First-principles data

Crystal & Space group & Case & Functional & Result \\
\hline
WRu$_{3}$ & P6$_{3}$/mmc & - & r2SCAN & ω$_{log}$ (r2SCAN) 17.6 meV; r2SCAN London penetration depth λ$_{L}$ in the clean limit 48 nm; clean-limit coherence length (r2SCAN) 30 nm; r2SCAN superconducting gap anisotropy on the Fermi surface 43 %; λ⟨ω²⟩ (r2SCAN) 331 meV² \\
Sc$_{2}$Pt$_{3}$Si$_{2}$ & Pbam & start: r²SCAN & G0W0@r²SCAN & quasiparticle renormalization factor Z at E$_{F}$ from G₀W₀ on top of r²SCAN 0.71; band narrowing at E$_{F}$ from r2SCAN to G0W0 -14 %; occupied band width W$_{occ}$ (G0W0 starting from r²SCAN) 8.09 eV \\